{"compound": "CN3Nb4", "space_group": "P3m1", "method": "PET-MAD-S 1.6 (machine-learned potential)", "remark": "without LO-TO splitting", "top optical phonon [cm-1]": 655}
{"compound": "CdFMgN", "space_group": "P3m1", "system": "under an applied pressure of 6 GPa", "method": "LDA", "volume [Å³/atom]": 14.1}
{"compound": "K3NbO8", "space_group": "I-42m", "system": "biaxially strained by +1.2% in the (100) plane", "method": "PBE0@PBE", "calculated band gap [eV]": 5.89}
{"compound": "Mo3Te8W", "space_group": "Imm2", "system": "under an applied pressure of 4.5 GPa", "method": "r2SCAN+rVV10", "hole mass (harmonic mean over directions) [m_e]": 1.250}